Simulation summary

Calculations on RhPt5Ag4 (space group P4/mmm) with MACE-MPA-0 (machine-learned potential) yield a ΔEf of 0.03 eV/atom.